DFT results

Compound, Symmetry, System, Functional, Result
ZrPt3Si4, "Pm, no. 6", "biaxial ε∥ = -1.5%, (001) plane", GGA-PBEsol, maximum distance from Pt to its first-shell neighbors 3.094 Å; strain along the (001) plane normal 1.964 %
HfPtSe4, "P2/m, no. 10", +1% uniaxial deformation along [001], PBE+D3(BJ), maximum distance from Pt to its first-shell neighbors 2.583 Å; ⟨ε⊥⟩ -0.251 %
Co2Pt2PdNi, "C2/m, no. 12", "biaxial ε∥ = +0.5%, (001) plane", GGA-PBE, maximum distance from Pt to its first-shell neighbors 2.703 Å; strain along the (001) plane normal -0.455 %
ordered PtIn1.5Al0.5, "Cmmm, no. 65", "biaxial ε∥ = -3%, (001) plane", GGA-PBEsol, maximum distance from Pt to its first-shell neighbors 2.788 Å; strain along the (001) plane normal 3.296 %
PtIrGeSi, Pmn21, +2% uniaxial strain along [010], GGA-PBEsol, maximum distance from Pt to its first-shell neighbors 2.986 Å; ⟨ε⊥⟩ -0.664 %
Pt3NiGe2Si2, Pm, +1.5% biaxial strain in the (001) plane, GGA-PBEsol, maximum distance from Pt to its first-shell neighbors 3.077 Å; strain along the (001) plane normal -1.561 %
Pt5Ni3Ge2Si6, Pm, -2.4% uniaxial strain along [100], GGA-PBE, maximum distance from Pt to its first-shell neighbors 2.962 Å; ⟨ε⊥⟩ 0.874 %
PtSn4, Ccce, +1.5% biaxial strain in the (001) plane, r²SCAN, maximum distance from Pt to its first-shell neighbors 2.822 Å; strain along the (001) plane normal -1.112 %
ZrPtSi, "Pnma, no. 62", "biaxial ε∥ = +3%, (001) plane", GGA-PBEsol, maximum distance from Pt to its first-shell neighbors 2.621 Å; strain along the (001) plane normal -1.928 %
Pt2NiCd, C2/m, +0.5% biaxial strain in the (010) plane, LDA, maximum distance from Pt to its first-shell neighbors 2.819 Å; strain along the (010) plane normal -0.505 %
Fe2CoPtNi8, "Amm2, no. 38", -3.6% uniaxial deformation along [001], GGA-PBEsol, maximum distance from Pt to its first-shell neighbors 2.537 Å; ⟨ε⊥⟩ 1.071 %
Pt8GeSi7, Pm, +1.5% biaxial strain in the (100) plane, GGA-PBEsol, maximum distance from Pt to its first-shell neighbors 3.023 Å; strain along the (100) plane normal -1.467 %
PdPt2NiSi4, Pm, at 8 GPa, r²SCAN, maximum distance from Pt to its first-shell neighbors 2.871 Å; volume change -3.912 %
Fe2PtPdNi8, "Pm, no. 6", -4.5% uniaxial deformation along [001], GGA-PBE, maximum distance from Pt to its first-shell neighbors 2.705 Å; ⟨ε⊥⟩ 1.789 %
Fe2PtNi9, "Cmmm, no. 65", -, GGA-PBEsol, maximum distance from Pt to its first-shell neighbors 2.557 Å
PdPtGeSi, "Pm, no. 6", "biaxial ε∥ = +2%, (001) plane", GGA-PBEsol, maximum distance from Pt to its first-shell neighbors 2.991 Å; strain along the (001) plane normal -2.076 %
VPtSe4, C2/m, -1.2% biaxial strain in the (100) plane, PBE+D3(BJ), maximum distance from Pt to its first-shell neighbors 2.533 Å; strain along the (100) plane normal 1.375 %
RhCoPt2, C2/m, -1% uniaxial strain along [001], GGA-PBEsol, maximum distance from Pt to its first-shell neighbors 2.712 Å; ⟨ε⊥⟩ 0.295 %
Ir7Pt, "Cmmm, no. 65", "biaxial ε∥ = +2.4%, (010) plane", r²SCAN, maximum distance from Pt to its first-shell neighbors 2.798 Å; strain along the (010) plane normal -2.007 %
Pt3PdSi4, "Pm, no. 6", -1.5% uniaxial deformation along [100], GGA-PBEsol, maximum distance from Pt to its first-shell neighbors 2.919 Å; ⟨ε⊥⟩ 0.486 %
ordered PtSe1.75Te0.25, "Cm, no. 8", "biaxial ε∥ = -0.8%, (001) plane", r2SCAN+D3(BJ), maximum distance from Pt to its first-shell neighbors 2.643 Å; strain along the (001) plane normal 0.497 %
Fe3Pt4Ni5, "Pmmm, no. 47", -1.2% uniaxial deformation along [001], GGA-PBEsol, maximum distance from Pt to its first-shell neighbors 2.677 Å; ⟨ε⊥⟩ 0.449 %
Fe3Pt2Ni3, "Pmmm, no. 47", "biaxial ε∥ = +0.5%, (010) plane", GGA-PBEsol, maximum distance from Pt to its first-shell neighbors 2.582 Å; strain along the (010) plane normal -0.528 %
PtAg2H2, Immm, -, GGA-PBEsol, maximum distance from Pt to its first-shell neighbors 1.681 Å